{"formula": "[Cu(CH2N5)(H2O)5]⁺(aq)", "case": "octahedral, doublet, ligand bound by 1 ring N; ligand, in any protonation state: 5-aminotetrazolate", "xc": "ωB97M-V/SMD//B3LYP-D4 with no outer waters", "Wiberg bond index between Cu and the ring N of the ligand": 0.28, "WBI_min(Cu–OH2)": 0.06, "largest Cu–water Wiberg bond order": 0.17}
{"formula": "the reaction H2* + F* → HF* + H* on W(110)", "xc": "rev-vdW-DF2", "hydrogen–hydrogen distance in the transition structure (bond being broken) [Å]": 1.17, "H···F distance in the TS geometry (bond making) [Å]": 1.08, "magnitude of the imaginary frequency at the transition state in the rigid-slab approximation [cm⁻¹]": 336, "q_ads(TS), net Bader charge [e]": -0.58, "change in forward activation energy on including zero-point energy [eV]": -0.01}
{"formula": "AlBr* + H* → Al* + HBr* on the Mo(321) surface", "xc": "rev-vdW-DF2", "remark": "this method puts whole depositions too far uphill", "energy change of the surface reaction, each species adsorbed on its own [eV]": 2.30}
{"formula": "clean Co(0001)", "case": "surface Co atom (bonded to 9 Co, and to Al of the adsorbate; level with the adsorbate-free surface's top heavy atom; one of 3 alike) beside reacted AlEt3 (split into C4H10Al (on Co) and C2H5 (on Co)), at a coverage of 1.19/nm²", "xc": "r2SCAN ΔSCF on r2SCAN+rVV10 geometries", "remark": "its lab check passed, but had no case like this; its calibration, in a metal, may not carry over; other products may be lower; about the mean of a spin-split line", "Co 2p3/2 BE (vs. EF, one-point calibration to experiment) [eV]": 778.37}
{"formula": "clean Cu(111)", "case": "ordered monolayer of the phosphonic acid C4H11O3P (R-PO(OH)2 → RPO3H* + ½ H2, R = butyl), packing density 5.21 molecules/nm², 2 per supercell", "xc": "r2SCAN+rVV10 on rev-vdW-DF2 geometries", "remark": "this kind of calculation missed its lab check; such changes were mostly too negative", "work-function modification Δϕ due to the coating [eV]": -1.14}
{"formula": "amorphous InGaZnO4", "case": "O atom (bonded to 1 In and 2 Ga; 2.83 Å from the defect) at an O vacancy holding two H (charge +2; as one H on metal and a hydroxyl; the missing O was bonded to 2 Ga and 1 Zn; nearest metals Ga at 1.8 Å, Ga at 1.9 Å, Zn at 2.5 Å, Zn at 3.9 Å and Ga at 3.9 Å)", "xc": "HSE06 on r2SCAN geometries", "remark": "such values missed their lab check; a learned potential made the glass", "¹⁷O quadrupole coupling C_Q (eQV_zz/h) [MHz]": 6.67}
{"formula": "amorphous mixed oxide of indium, gallium and zinc in the atomic proportions 2:1:1", "case": "Zn atom (bonded to 4 O at 1.90 to 2.00 Å), pristine structure from quench run 1", "xc": "r2SCAN with semicore states", "remark": "such values missed their lab check; a learned potential made the glass", "⁶⁷Zn quadrupolar coupling constant C_Q [MHz]": 13.7}
{"formula": "Hf0.5Zr0.5O2:Zn (Pca2₁, 6.25% cation-site substitution, 3.12% of O sites vacant for charge balance)", "case": "fully relaxed, one Hf15Zr15Zn2O62 SQS, uniform switching through the tetragonal P4_2/nmc structure", "xc": "r2SCAN+rVV10", "remark": "not checked against measurements", "ferroelectric switching barrier [meV per formula unit]": 36.3, "energy of the switched state relative to the initial state, with the dopant sites unchanged [meV per formula unit]": 6.0, "ferroelectric polarization Ps along c, half of the total reversal 2P_s [μC cm⁻²]": 45.5}
{"formula": "SiH2Cl2 adsorbed on bare cubic TaN(100), distorted", "case": "coverage 0.65 per nm², intact", "xc": "vdW-DF2", "remark": "the same calculation in r2SCAN+rVV10 missed its lab check; the thin slab distorts; the surface is metastable, as it has a lower form; at best metastable, as a reacted form is lower in r2SCAN+rVV10", "electronic adsorption energy ΔE_ads, exothermic negative [eV]": -1.91}
{"formula": "dissociation of adsorbed SiI2 into SiI* and I* on Si-terminated CoSi2(111)", "xc": "rev-vdW-DF2", "remark": "not checked against measurements", "energy change of the surface reaction, each species adsorbed on its own [eV]": -0.38}
{"formula": "zinc-blende boron arsenide", "case": "Si_B defect, in the q = +1 charge state", "xc": "GGA-PBEsol", "Si-As bond length (4 nearest As atoms) [Å]": 2.28, "Si–As stretching force constant for the 4 nearest As neighbors [eV/Å²]": 11.9}
{"formula": "H-covered diamond(111)", "case": "reaction H* + H* → H2(g) (recombinative desorption) at two neighbouring top atoms (C-H and C-H), A_cell = 0.88 nm²", "xc": "transition-state theory on r2SCAN+rVV10", "remark": "this method missed its lab check on barriers; a spin crossing wasn't calculated", "decimal log of the per-second rate constant for surmounting the reaction barrier at 700 °C": -5.9, "decimal log of the per-second rate constant for surmounting the reaction barrier at 900 °C": -2.4, "decimal log of the per-second rate constant for surmounting the reaction barrier at 1100 °C": 0.2}